Simulation summary

Q: What does ωB97M-V//PBE0-D3(BJ) in PySCF give for the gas-phase reaction Al(CH3CH(CH2)CH3)2Cl → AlH(CH3CH(CH2)CH3)Cl + CH3C(CH2)CH3 (remark: this method missed its lab check on main-group barriers)?
A: The activation enthalpy at 298 K (one step) is 112.3 kJ/mol.